Computed values

Br-passivated 2×1 Si(100) surface with each dimer atom capped by a single Br, one impact of a neutral 50 eV Ar atom, incident at 30° from the normal, on a line that passes 1.73 Å from Br 2.1 Å above the top and 1.54 Å from Si 1.2 Å below the top, slab at 0 K, depths below the host's highest atom, negative above it by r2SCAN molecular dynamics (remark: one trajectory, not a mean) => projectile kinetic energy Ek at time 0.8 fs 50.04 eV, projectile kinetic energy Ek at time 5 fs 49.98 eV, projectile kinetic energy Ek at time 9.2 fs 49.46 eV, projectile kinetic energy Ek at time 13.4 fs 47.16 eV, projectile kinetic energy Ek at time 17.8 fs 41.50 eV, projectile kinetic energy Ek at time 22.6 fs 36.03 eV
bare Mo(110), one impact of a neutral 50 eV Ar atom, incident at 75° from the normal, on a line that passes 1.79 Å from Mo at the top and 1.24 Å from Mo at the top, slab at 0 K, depths below the host's highest atom, negative above it by r2SCAN molecular dynamics (remark: one trajectory, not a mean) => projectile kinetic energy Ek at time 0.8 fs 50.03 eV, projectile kinetic energy Ek at time 5 fs 50.02 eV, projectile kinetic energy Ek at time 9.2 fs 50.01 eV, projectile kinetic energy Ek at time 13.4 fs 50.00 eV, projectile kinetic energy Ek at time 17.6 fs 49.97 eV, projectile kinetic energy Ek at time 21.7 fs 49.97 eV